Computed values

1. Cl on O's site in amorphous InGaZnO4, at an O site originally bonded to Zn at 1.97 Å, In at 2.06 Å, In at 2.20 Å, In at 2.21 Å: HISS (remark: a learned potential made the glass; not checked against measurements; one site in one model) energy of the oxygen vacancy filling reaction with half a molecule of Cl2 (defect charge 0 unfilled and +1 filled, Fermi level at the conduction band minimum, negative if favoured) -1.05 eV, energy of the oxygen vacancy filling reaction with half a molecule of Cl2 (defect charge +2 unfilled and +1 filled, Fermi level at the conduction band minimum, negative if favoured) -2.63 eV